Computed values

Task: estimate the HSE06 at r²SCAN's lattice result for H_i-V_Ga in gallium phosphide (charge -2, C3v symmetry, local vibrational mode: the 3rd highest of 3, mostly of atoms other than the defect's H, in a phonon gap) (remark: its lab check passed, but had no case like this).
Answer: harmonic frequency calculated in the 64-atom host supercell with one k-point 271 cm-1

Q: What does DFT (PBEsol) give for the band of the Hf-O stretch of O bonded to Hf and Ti (mixed with the Hf-O stretch of OH bonded to Hf; one mode per cell) at the reacting site after the step Hf-O-H* + Ti(OMe)4 → Hf-O-Ti(OMe)3* + MeOH (earlier: HfCl4 binds at O-H and loses Cl as HCl, then H2O replaces the grafted group's Cl with OH, releasing HCl (three times)) on (101)-oriented alpha-cristobalite SiO2 with 4.9 Q3 Si-OH surface sites per nm² (simulation cell of 1.6 nm²) (remark: such values missed their lab check in r2SCAN+rVV10; the product may have lower forms; less sure, as it couples to atoms that were held)?
A: The harmonic vibrational frequency is 478 cm-1.

Q: What does DFT (PBEsol) give for the band of the bend of OH bonded to Ga and Ti (the lower in wavenumber of 2 such; one mode per cell) at the reacting site after the step O-H* + TiCl4 → O-TiCl3* + HCl on a-InGaZnO4 terminated by OH at an areal density of 6.9 nm⁻² (simulation cell of 1.2 nm²) (remark: such values missed their lab check in r2SCAN+rVV10; one small patch, and a learned potential made the glass; the product may have lower forms)?
A: The harmonic vibrational frequency is 560 cm-1.

Q: What does DFT (PBEsol) give for V_Mo-P_S in 2H-molybdenum disulfide (P6_3/mmc, no. 194) (2H polytype, at the measured lattice, charge -3, C1 but nearly Cs symmetry, local vibrational mode: the highest of 2, mainly a stretch of S-P) (remark: the structure may be metastable in r2SCAN)?
A: The harmonic frequency is 515 cm-1.

Task: estimate the r²SCAN+rVV10 result for the band of the N-H stretch of hydrogen-bonded NH2 bonded to Si (the lower in wavenumber of 2 such; one mode per cell) at the reacting site after the step N-HfCl(NH2)2* + NH3 → N-Hf(NH2)3* + HCl (earlier: HfCl4 binds at N-H and loses Cl as HCl, then NH3 replaces the grafted group's Cl with NH2, releasing HCl (twice)) on NH2/NH-terminated β-Si3N4(0001) (6.0 NH2 nm⁻², 6.0 NH nm⁻²) (simulation cell of 1.5 nm²) (remark: such values missed their lab check in r2SCAN+rVV10; the product may have lower forms).
Answer: harmonic vibrational frequency 3232 cm-1 and harmonic frequency ω of the deuterated analog (D for H) 2356 cm-1

Task: estimate the r²SCAN+rVV10 result for the band of the bend of OH bonded to three La (mixed with the bend of OH bonded to Hf and two La; the 2nd highest in wavenumber of 3 such; 2 modes per cell) at the reacting site after the step O-H* + HfCl4 → O-HfCl3* + HCl on hydroxylated hexagonal La2O3(0001) surface with 10.0 OH/nm² (simulation cell of 1.2 nm²) (remark: such values missed their lab check in r2SCAN+rVV10; one of several forms of this termination; the product may have lower forms).
Answer: intensity-weighted band centre (harmonic) 628 cm-1 and harmonic frequency ω of the deuterated analog (D for H) 467 cm-1

Task: estimate the RPBE at r²SCAN's lattice result for O_i-O_i in cubic yttrium oxide (charge -2, C1 symmetry, local vibrational mode: the 3rd highest of 4) (remark: its lab check passed, but had no case like this; may lie within the host's longitudinal optical band).
Answer: harmonic frequency 632 cm-1

Task: estimate the rev-vdW-DF2 result for the band of the C-H stretch of CH bonded to two C and two Ta (4 modes per cell) at the reacting site after the step RuCp2 → Ru(C5H5)* + C5H5* on bare Ta(110) (1.2 nm² cell) (remark: such values missed their lab check in r2SCAN+rVV10; the product may have lower forms).
Answer: intensity-weighted band centre (harmonic) 2984 cm-1

Task: estimate the PBEsol at r²SCAN's lattice result for H_i-V_As in aluminum arsenide (charge -1, Cs symmetry, local vibrational mode: the 3rd highest of 5, a bend or wag of H across its bonds to Al and Al).
Answer: harmonic frequency calculated in the 64-atom host supercell with one k-point 446 cm-1

Task: estimate the rev-vdW-DF2 result for the band of the rock of CH3 bonded to C (mixed with the twist of CH2 bonded to Al and C; wag of CH2 bonded to Al and C; the lower in wavenumber of 2 such; 4 modes per cell) at the reacting site after the step O-H* + AlEt3 → O-AlEt2* + C2H6 on hydroxylated m-HfO2(-111) with 2.3 terminal and 2.3 bridging OH groups per nm² (simulation cell of 1.3 nm²) (remark: such values missed their lab check in r2SCAN+rVV10; the product may have lower forms).
Answer: intensity-weighted band centre (harmonic) 919 cm-1

Task: estimate the r²SCAN+rVV10 result for the band of the O-H stretch of OH bonded to Al (4 modes per cell) at the reacting site before the step O-H* + HfCl4 → O-HfCl3* + HCl on OH-terminated α-Al2O3(1-102) with 4.1 terminal OH nm⁻² and 4.1 bridging OH nm⁻² (simulation cell of 1.2 nm²) (remark: such values missed their lab check in r2SCAN+rVV10).
Answer: intensity-weighted band centre (harmonic) 3855 cm-1, anharmonic vibrational frequency in the Morse approximation 3670 cm-1 and harmonic frequency ω of the deuterated analog (D for H) 2807 cm-1

Q: What does r2SCAN meta-GGA give for Si_Zn-Mg_Zn in zinc oxide (charge +2, Cs symmetry, local vibrational mode: the 5th highest of 9 found about its light atoms) (remark: its lab check passed, but had no case like this; further local modes may be missing; may lie within the host's longitudinal optical band)?
A: The harmonic frequency is 597 cm-1 and the harmonic vibrational wavenumber after ²⁴Mg → ²⁶Mg substitution of the defect Mg atom is 591 cm-1.

Q: What does PBEsol at r²SCAN's lattice give for In on Zn's site next to N on Se's site in zinc-blende ZnSe (F-43m) (charge 0, C3v symmetry, local vibrational mode: the highest of 2, mainly a stretch of In-N)?
A: The harmonic frequency calculated in the 64-atom host supercell with one k-point is 519 cm-1.

Task: estimate the DFT (PBEsol) result for the band of the Zn-C stretch of CH2 bonded to C and Zn (one mode per cell) at the reacting site after the step ZnEt2 → ZnEt* + Et* on pristine Rh(111) (simulation cell of 1.0 nm²) (remark: such values missed their lab check in r2SCAN+rVV10; the product may have lower forms).
Answer: harmonic vibrational frequency 502 cm-1

Task: estimate the r²SCAN+rVV10 result for the band of the torsion of CH3 bonded to N (4 modes per cell) at the reacting site after the step Ti(NMe2)4 → Ti(NMe2)3* + NMe2* on Ru(0001), with a quarter layer of O in hcp hollows (2×2) (1.0 nm² cell) (remark: such values missed their lab check in r2SCAN+rVV10; the product may have lower forms).
Answer: intensity-weighted band centre (harmonic) 357 cm-1 and harmonic frequency ω of the deuterated analog (D for H) 291 cm-1

Q: What does r²SCAN+rVV10 give for the band of the symmetric N-C stretch of CH3 bonded to N (2 modes per cell) at the reacting site after the step Si-H* + HfCp(NMe2)3 → Si-Hf(C5H5)(NMe2)2* + HNMe2 on Si(100)-(2×1), with one H on each dimer atom (1.2 nm² cell) (remark: the product may have lower forms)?
A: The intensity-weighted band centre (harmonic) is 956 cm-1 and the harmonic frequency ω of the deuterated analog (D for H) is 829 cm-1.

Task: estimate the HSE06 at r²SCAN's lattice result for V_Si-P_Si in zircon-type hafnium silicate (charge 0, C1 symmetry, local vibrational mode: the 2nd highest of 2) (remark: its lab check passed, but had no case like this; may lie within the host's longitudinal optical band).
Answer: harmonic frequency 1152 cm-1

Q: What does DFT (PBEsol) give for the band of the umbrella of CH3 bonded to Pt (the lower in wavenumber of 2 such; 2 modes per cell) at the reacting site after the step Pt(MeCp)Me3 → C9H15Pt* + H* (Pt(MeCp)Me3 dissociates at a C-H bond of the ring's methyl) on pristine Ir(111) (simulation cell of 1.0 nm²) (remark: such values missed their lab check in r2SCAN+rVV10; the product may have lower forms)?
A: The intensity-weighted band centre (harmonic) is 1179 cm-1.

Q: What does rev-vdW-DF2 give for the band of the rock of CH3 bonded to N (the highest in wavenumber of 4 such; one mode per cell) at the reacting site before the step NMe2* → NMe* + CH3* (earlier: NMe2 is adsorbed alone) on pristine Mo(110) (simulation cell of 1.1 nm²) (remark: such values missed their lab check in r2SCAN+rVV10)?
A: The harmonic vibrational frequency is 1157 cm-1.

Task: estimate the r²SCAN+rVV10 result for a gain peak (mostly the C-H stretch of CH bonded to two C and Ru) in the infrared difference spectrum (after less before, reacting groups only, field normal to the surface, 20 cm-1 line width) of the step RuCp2 → Ru(C5H5)* + C5H5* on bare W(110) (1.1 nm² cell) (remark: such values missed their lab check in r2SCAN+rVV10; the product may have lower forms).
Answer: harmonic vibrational frequency 3237 cm-1

Q: What does r2SCAN meta-GGA give for B on Si's site next to C on Si's site in 3C-SiC (F-43m) (3C polytype, charge 0, Cs symmetry, local vibrational mode: the 2nd highest of 6, mostly of atoms other than the defect's C and B, in a phonon gap) (remark: its lab check passed, but had no case like this)?
A: The harmonic frequency is 706 cm-1, the mode wavenumber in the harmonic approximation (defect B as B-10 rather than B-11) is 708 cm-1 and the ω_harm (one ¹²C → ¹³C, 1.65 Å from defect B) is 692 cm-1.

Task: estimate the rev-vdW-DF2 result for the band of the bend of SiH bonded to three Si (2 modes per cell) at the reacting site before the step Cl* + H* → HCl(g) (at the two atoms of one dimer (Si-Cl and Si-H)) on otherwise clean Si0.75Ge0.25(001)-2×1 (simulation cell of 2.4 nm²).
Answer: intensity-weighted band centre (harmonic) 595 cm-1

Task: estimate the RPBE at r²SCAN's lattice result for Na_Ga in gallium nitride (charge +1, C3v symmetry, local vibrational mode: the 3rd highest of 3, mostly of atoms other than the defect's Na, in a phonon gap) (remark: its lab check passed, but had no case like this; the ground state's spin is unsure).
Answer: harmonic frequency 455 cm-1

Task: estimate the r²SCAN+rVV10 result for a gain peak (mostly the symmetric C-H stretch of CH3 bonded to N; the lower in wavenumber of 2 such) in the infrared difference spectrum (after less before, reacting groups only, field normal to the surface, 20 cm-1 line width) of the step O-H* + Hf(NMe2)4 → O-Hf(NMe2)3* + HNMe2 on Si0.5Ge0.5(100), with OH on each dimer's Si and H on its Ge, on alternate sides of the row (1.2 nm² cell) (remark: one random arrangement of the alloy; the product may have lower forms).
Answer: harmonic vibrational frequency 2902 cm-1

Q: What does r²SCAN+rVV10 give for the band of the symmetric C-H stretch of CH3 bonded to N (6 modes per cell) at the reacting site after the step S-H* + Hf(NMe2)4 → S-Hf(NMe2)3* + HNMe2 on Ge(100)-(2×1), with one SH and one H on each dimer, and every SH on the same side of the row (1.3 nm² cell) (remark: the product may have lower forms)?
A: The intensity-weighted band centre (harmonic) is 2940 cm-1, the anharmonic vibrational frequency in the Morse approximation is 2808 cm-1 and the harmonic frequency ω of the deuterated analog (D for H) is 2110 cm-1.